First-principles data

Formula	Symmetry	Case	Theory	Calculated maximum gap around the Fermi energy [eV]	Calculated HOMO-LUMO gap [eV]
ordered In₀.₅Al₀.₅Sb	P-4m2	neutral Al self-interstitial, supercell size: 32 atoms	LDA	0.511	0.000